Simulation summary

compound, case, theory, remark, energy relative to 0.25 perovskite BaTiO3 + 0.75 perovskite CaTiO3 [meV per formula unit]
Ca-substituted perovskite BaTiO3 (6 Ca on Ba sites per 8 formula units), "single SQS, relaxed to zero stress", HSE06 on r2SCAN+rVV10 geometries, not checked against measurements; the perovskite cell's tilts and polarity may come from its cation order, 106.3